Simulation summary

Crystal & Symmetry & Case & Method & Remark & Result \\
\hline
Hf$_2$TiMnAl$_3$ intermetallic & #183 & +2% axial strain in the [11$\bar{2}$0] direction & HSE & doubtful & density of states within about 0.2 eV of the Fermi level 0.268 states/eV per atom; spin polarisation near the Fermi level 43.34 %; largest spin moment on one atom 3.873 μB \\
Ni$_2$AuAl intermetallic & #123 & lattice fixed to that of Ni$_2$AuGa & GGA-PBEsol & doubtful: the average over energy may be far from the value at the Fermi level itself, and can even change the other way & density of states within about 0.2 eV of the Fermi level 0.360 states/eV per atom \\
CrMoNi$_8$ intermetallic & #83 & - & HSE & - & density of states within about 0.2 eV of the Fermi level 0.626 states/eV per atom \\
Nb5Mo3 & P4/mmm & at 4.5 GPa & GGA-PBEsol & - & density of states within about 0.2 eV of the Fermi level 0.697 states/eV per atom \\
Ta$_2$GaC MAX phase & #194 & (0001) in-plane biaxial strain of +2.4% & r²SCAN & - & density of states within about 0.2 eV of the Fermi level 0.403 states/eV per atom; energy relative to the unstrained cell 14.98 meV/atom; mean in-plane stress, positive in tension 6.645 GPa \\
trigonal S3SeVW & P3m1, no. 156 & under biaxial strain of +1.5% in the (0001) plane, other dimensions fixed & rVV10 & - & density of states within about 0.2 eV of the Fermi level 0.342 states/eV per atom; spin polarisation near the Fermi level -67.73 %; largest spin moment on one atom 0.797 μB; energy relative to the unstrained cell 6.069 meV/atom; mean in-plane stress, positive in tension 3.293 GPa \\
yttrium nickel boride (YNiB$_2$) & #38 & +0.75% axial strain in the [100] direction & r²SCAN & - & density of states within about 0.2 eV of the Fermi level 0.562 states/eV per atom; mean Fermi velocity 2.841 10⁵ m/s; energy relative to the unstrained cell 0.450 meV/atom; uniaxial stress, positive in tension 1.264 GPa \\
ordered Zr$_{0.5}$Ti$_{0.5}$Se$_2$ & #10 & -2% axial strain in the [010] direction & HSE06+D3(BJ) & - & density of states within about 0.2 eV of the Fermi level 0.061 states/eV per atom; energy relative to the unstrained cell 3.637 meV/atom; uniaxial stress, positive in tension -2.551 GPa \\